First-principles data

Compound & Case & Method & Remark & Minimum energy barrier for one O2 hop to another site at charge 0 [eV] \\
\hline
single O2 molecule in an interstitial position in amorphous 2:1 Ga-Zn oxide & averaged over sites bordering voids & DFT (r2SCAN) & a learned potential made the glass; not checked against measurements; it may sooner change its charge at most sites; a lower hop is often missed; one hop doesn't show how mobile it is & 1.44 \\